DFT results

Crystal & Case & Functional & Remark & Vacuum level at the polarization's positive face minus that at its negative face [eV] \\
\hline
a free-standing (011) film of 8 cation layers cut from polar orthorhombic (Pca21) Hf0.5Zr0.5O2 & polar axis c, Hf and Zr in alternate planes, bare & r²SCAN+rVV10 & not checked against measurements; it may have no barrier to the lower form; only metastable & -1.74 \\
free-standing HfO₂ slab (parent phase: polar orthorhombic Pca21, orientation: (101), cation layers: 8) & P ∥ c, 1 × (O → 2 Cl) per face, 36 Å² cell & LDA on r²SCAN+rVV10 geometries & not checked against measurements; it may have no barrier to the lower form; only metastable & -1.85 \\
free-standing ZrO₂ slab (parent phase: polar orthorhombic Pca21, orientation: (001), cation layers: 6) & 1×2 slab, polar c axis, 3 added F⁻ at the positive face and as many F on O sites at the negative face per 53 Å² cell & PBEsol on r²SCAN+rVV10 geometries & not checked against measurements; it may have no barrier to the lower form; only metastable & -0.30 \\